Calculated properties

When InZnPdBa (R3m, no. 160) is calculated with HSEsol (remark: without LO-TO splitting), the highest zone-center phonon is 182 cm-1. We ran DFT-PBEsol on V3MoRu2 (P4/mmm) and found that its resistivity at 300 K is 48.7 μΩ cm. We ran DFT-PBEsol on SrAg2SiSe4 (I-42m) (on the lattice of BaAg2SiSe4) (remark: doubtful: the gap is so narrow that the bands may be crossed or inverted) and found that its calculated smallest direct gap is 0.906 eV. We ran DFT-r2SCAN on AlIn3SbAs3 (R3m, no. 160) and found that its formation energy is -0.38 eV/atom. We ran MACE-MPA-0 (machine-learned potential) on Ag2GeSn (P4/mmm, no. 123) and found that its elastic constant C44 is 4.34 GPa, its Poisson's ratio (Hill average) is 0.439, its longitudinal speed of sound in a polycrystal is 2.944 km/s, its transverse speed of sound in a polycrystal is 0.970 km/s and its elastic Debye temperature is 119.8 K. When CaSrO2 (P4/mmm, no. 123) (at 4 GPa) is calculated with DSH, the calculated band gap is 6.46 eV. When Cs3PS3 (R3m, no. 160) (+0.75% uniaxial strain along [1-100]) is calculated with TM, the energy relative to the unstrained cell is 0.103 meV/atom and the uniaxial stress, positive in tension is 0.160 GPa. When Ru2HfGe (Fm-3m, no. 225) is calculated with DFT-r2SCAN, the density is 12.57 g/cm³, the mean distance to the nearest neighbour is 2.689 Å, the lattice constant a is 6.211 Å and the mean distance from the Hf site to its 8 nearest neighbours is 2.689 Å. We ran DFT-r2SCAN on HgZnTe2 (P3m1, no. 156) (+1.5% biaxial strain in the (11-20) plane) and found that its volume is 32.5 Å³/atom. We ran DFT (LDA) on Mg2Ca2SeS3 (Amm2, no. 38) (remark: doubtful) and found that its electron effective mass is 0.55 m_e. We ran DFT-PBEsol on Bi2Os (Pnnm, no. 58) and found that its lowest optical phonon at the zone centre (negative if imaginary) is 64.37 cm⁻¹. We ran PET-OMAD-S (machine-learned potential) on BeCd2Mg2Te5 (R3m, no. 160) and found that its bulk modulus is 40 GPa. When FeAu7 (Fm-3m) is calculated with MACE-MPA-0 (machine-learned potential) (remark: not the ground state; without LO-TO splitting), the highest zone-center phonon is 140 cm-1. When LiCsTe (P-6m2, no. 187) is calculated with DFT-r2SCAN, the formation energy is -1.22 eV/atom. We ran DFT-r2SCAN on GaAl2Ag3Au3Y3 (Imm2, no. 44) and found that its density of states within about 0.4 eV of the Fermi level is 0.353 states/eV per atom. When Ga2PdRu (P4/mmm, no. 123) is calculated with DFT (LDA) (remark: doubtful), the mean Fermi velocity is 5.313 10⁵ m/s. We ran PET-OMat-S (machine-learned potential) on PbSn3Si2 (Imm2, no. 44) (+1.2% biaxial strain in the (100) plane) and found that its volume is 32.3 Å³/atom. We ran DFT-PBEsol on PtCa2O4 (Imma, no. 74) and found that its transverse speed of sound in a polycrystal is 2.161 km/s and its elastic Debye temperature is 302.7 K. When CaMg2Cd2 (I4/mmm) is calculated with DFT (LDA), the formation energy is -0.22 eV/atom. We ran PET-OMat-S+D3(BJ) (machine-learned potential) on GaS (R-3m) and found that its lowest optical phonon at the zone centre (negative if imaginary) is 64.97 cm⁻¹. When Cs4Br2IClF4 (Amm2, no. 38) is calculated with DFT (LDA), the volume is 27.1 Å³/atom. When MoSn2SiO6 (R3, no. 146) is calculated with DFT (LDA), the magnetic moment is 0.20 μB/atom. When MoHgInF6 (P312) (on the lattice of MoZnInF6) is calculated with evGW0@r²SCAN, the calculated band gap is 2.59 eV. We ran DFT-PBEsol on InTaZr2 (P4/mmm, no. 123) and found that its lattice constant a is 3.509 Å, its lattice constant c is 6.690 Å, its density is 9.637 g/cm³ and its mean distance to the nearest neighbour is 2.966 Å.